DFT results

Formula; Space group; System; Functional; Remark; Result
zircon-type HfSiO4; -; B–Y defect pair (B_Si–Y_Hf), charge -1, spin 1/2, about Cs symmetry, nucleus: B with 4 O at 1.46 to 1.49 Å, part of the defect, 1.48 Å from the atom with the most spin; DD-PBE0 on HSE06 geometries; -; "¹¹B isotropic HFCC -21.4 MHz; A_dip(¹¹B) (A∥ = A_iso + 2A_dip) -2.94 MHz; nuclear quadrupole coupling constant of ¹¹B 0.79 MHz; net spin within the atom's Voronoi cell -0.014 electrons"
C; Fd-3m; Al on C's site next to B on C's site, charge +1, spin 1/2, about Cs symmetry, nucleus: B with 3 C at 1.53 Å and 1 Al at 1.92 Å, part of the defect, 3.13 Å from the atom with the most spin; PBEsol on HSE06 geometries; probably depends on the cell's size; "¹¹B isotropic HFCC -2.25 MHz; A_dip(¹¹B) (A∥ = A_iso + 2A_dip) 0.84 MHz; nuclear quadrupole coupling constant of ¹¹B 3.93 MHz; net spin within the atom's Voronoi cell 0.005 electrons"
hexagonal BN; -; Be–C defect pair (Be_B–C_B), at the measured lattice, charge -1, spin 1/2, about Cs symmetry, nucleus: B with 3 N at 1.44 to 1.45 Å, 2.47 Å from the atom with the most spin; r2SCAN on HSE06 geometries; in a test radical the isotropic part was over 25% off the all-electron value; "¹¹B isotropic HFCC 5.76 MHz; A_dip(¹¹B) (A∥ = A_iso + 2A_dip) 2.48 MHz"
wurtzite AlN; P63mc, No. 186; B–B defect pair (B_Al–B_Al), charge +1, spin 1/2, about C1 symmetry, nucleus: B with 3 N at 1.52 Å, part of the defect, 2.84 Å from the atom with the most spin; DD-PBE0 on HSE06 geometries; -; "¹¹B isotropic HFCC 0.19 MHz; A_dip(¹¹B) (A∥ = A_iso + 2A_dip) 0.77 MHz; nuclear quadrupole coupling constant of ¹¹B 3.75 MHz; net spin within the atom's Voronoi cell 0.004 electrons"